DFT results

* Ga₅IrSi₃O₁₅ (P1̄, No. 2), (001) face: DFT-r2SCAN γ_surf 0.76 J/m^2
* Nb₃Pt₃Au₂ (P4₂/n, No. 86), (001) face: DFT-r2SCAN γ_surf 1.80 J/m^2